Simulation summary

Q: What does DFT (PBEsol) give for the band of the O-H stretch of weakly hydrogen-bonded OH bonded to Si (one mode per cell) at the reacting site after the step O-SiMe3* + Sn(NMe2)4 → O-Sn(NMe2)3* + SiMe3(NMe2) (earlier: SiMe3(NMe2) binds at O-H and loses NMe2 as HNMe2) on α-cristobalite SiO2(101) with 4.9 single silanols per nm² (1.6 nm² cell) (remark: not checked against measurements; the product may have lower forms)?
A: The surface-normal component of the infrared intensity per cell is 3.0 km/mol.